crystal	symmetry	method	result
orthorhombic ScCo₂Si₄	Pnma, orthorhombic	r2SCAN meta-GGA	mean interband ε2 from 800 to 2500 nm 20
orthorhombic ErCoSi₂	Cmcm, orthorhombic	r2SCAN meta-GGA	states at the Fermi level 0.43 per eV per atom
tetragonal Sc₄SnSe₃	I4/mmm, tetragonal	r2SCAN meta-GGA	plasma frequency 4.08 eV; rms Fermi velocity 5.64 ×10⁵ m/s; resistivity times mean free path 17.0 ×10⁻¹⁶ Ω m²; lowest plasma frequency 3.95 eV; highest plasma frequency 4.15 eV; resistivity times mean free path along best axis 16.8 ×10⁻¹⁶ Ω m²
monoclinic K₃TlNp₂Se₆	C2/m, monoclinic	r²SCAN+rVV10	sizes of spin moments (with spin-orbit coupling, Np) 2.82 μB
Fr4TcO5	I4	r2SCAN meta-GGA	mean Bader basin volume (Fr) 38.5 Å³; mean Bader basin volume (Tc) 11.1 Å³; mean Bader basin volume (O) 16.8 Å³
orthorhombic LaErS₃	Pnma, orthorhombic	r2SCAN meta-GGA	formation energy -2.48 eV/atom
rhombohedral RhTh₂Br₂	R-3m, rhombohedral	r²SCAN+rVV10	formation energy -1.41 eV/atom
rhombohedral BaSiH₆	R-3m, rhombohedral	r2SCAN meta-GGA	mean electron effective mass 0.36 m_e